Crystal; System; Functional; Remark; Result
an extra Na atom in amorphous W2C; relaxed from the largest voids, mean over sites; r2SCAN; a learned potential made the glass; "Bader charge of Na (at the easiest hop's saddle) 0.75 e; Bader volume of Na (at the easiest hop's saddle) 6.3 Å³; magnetic moment of Na (at the easiest hop's saddle) 0.0 μB; distance from Na to its nearest atom (at the easiest hop's saddle) 2.15 Å"
an isolated pair of neutral Mo and Ag atoms; lowest electronic state found, positive if the Ag end is positive; scalar-relativistic r²SCAN; -; "dipole moment (1.3 Å apart) -4.48 D; dipole moment (1.4 Å apart) -4.11 D; dipole moment (1.5 Å apart) -1.81 D; dipole moment (1.6 Å apart) -1.67 D; dipole moment (1.8 Å apart) -1.55 D; dipole moment (2 Å apart) -1.38 D"
isolated system of one neutral boron atom and one neutral fluorine atom; lowest-energy state found, zero impact parameter, as a function of c.m. collision energy; scalar-relativistic CCSD(T); not checked against measurements; "distance of closest approach (at 1000 eV) 0.2102 Å; distance of closest approach (at 3000 eV) 0.113 Å"
an isolated pair of neutral Br and Ru atoms; lowest electronic state found, spin-unrestricted; scalar-relativistic Hartree-Fock; unlike r2SCAN's; "net number of unpaired spins (1 Å apart) 1; net number of unpaired spins (1.3 Å apart) 3; net number of unpaired spins (1.4 Å apart) 3; net number of unpaired spins (2.2 Å apart) 5"